The initial uptake of tetrakis(dimethylamido)zirconium after the inhibitor butanethiol (100 Pa; a full layer wherever it stays) on bare Cu(111) versus amorphous SiO2 with 4.1 OH per nm² (precursor at 10 Pa) was studied in transition-state theory on optB88-vdW//r2SCAN+rVV10 (no better than guessing on published processes) (remark: r2SCAN+rVV10 missed its lab check on sticking probabilities; first steps on ideal surfaces, not a film's selectivity; one patch of a glass that a learned potential made; the limits are for a further step that takes 1 s or no time; the slab has a lower form; this approach missed its lab check on selectivity; uptake on Cu(111) is rough; uptake on SiO2 may be too high), where its lower bound on log10 of the ratio of uptake rates, Cu(111) to SiO2, at 150 °C equals -35.5, its lower bound on log10 of the ratio of uptake rates, Cu(111) to SiO2, at 250 °C equals -30.3, its upper bound of log_10(r_Cu(111)/r_SiO2), r = uptake rate, at 150 °C equals -28.8 and its upper bound of log_10(r_Cu(111)/r_SiO2), r = uptake rate, at 250 °C equals -24.9.